Simulation summary

low-density amorphous structure of InGaZnO<sub>4</sub> at 4.75 grams per cubic centimetre, O atom (bonded to 1 In and 2 Zn; 3.30 Å from the defect) at an O vacancy (charge 0; the missing O was bonded to 3 In and 1 Ga; nearest metals In at 1.6 Å, In at 2.2 Å, In at 2.5 Å, Ga at 2.6 Å and Zn at 3.4 Å); r²SCAN (remark: not checked against measurements; a learned potential made the glass; with the core hole its sign may differ); initial-state oxygen 1s core-electron binding energy minus its mean value in the film without defects -0.37 eV; initial-state oxygen 1s core-electron binding energy minus that of the same atom without the defect -0.19 eV